{"compound": "ilmenite zinc metastannate", "system": "(10-11) facet, 8.9 Å thick layer", "method": "PBE+D3(BJ)", "specific surface energy [J/m2]": 1.87}
{"compound": "ordered Mg0.5Zn0.5Se", "space_group": "R3m, rhombohedral", "system": "(11-20) facet, 8.1 Å thick layer", "method": "r²SCAN", "remark": "doubtful: it includes the strain energy of another functional's geometry", "specific surface energy [J/m2]": 0.46}
{"compound": "SrPdCdGa2", "space_group": "P4/nmm, tetragonal", "system": "(100) facet, 6.6 Å thick layer", "method": "PET-OMat-S (machine-learned potential)", "specific surface energy [J/m2]": 0.72}
{"compound": "LiNbO3-type zinc metatitanate", "space_group": "R3c, rhombohedral", "system": "(11-20) facet, 5.1 Å thick layer", "method": "GGA-PBE", "specific surface energy [J/m2]": 0.90}
{"compound": "copper(II) selenide", "space_group": "F-43m, cubic", "system": "(110) facet, 9.6 Å thick layer", "method": "PBE+D4", "specific surface energy [J/m2]": 0.66}
{"compound": "hexagonal close-packed palladium", "system": "(10-10) facet, 11.8 Å thick layer", "method": "GGA-PBE", "remark": "doubtful: it includes the strain energy of another functional's geometry", "specific surface energy [J/m2]": 1.37, "expt.": "Pd (fcc, Fm-3m): mean surface energy 2.1 J/m²"}
{"compound": "CoCu", "space_group": "C2/m, monoclinic", "system": "(100) facet, 20.6 Å thick layer", "method": "MEAM (force field)", "specific surface energy [J/m2]": 1.49}
{"compound": "Ba2Ag2CS", "space_group": "P-6m2, hexagonal", "system": "(11-20) facet, 4.3 Å thick layer", "method": "PET-OMAD-S (machine-learned potential)", "specific surface energy [J/m2]": 0.37}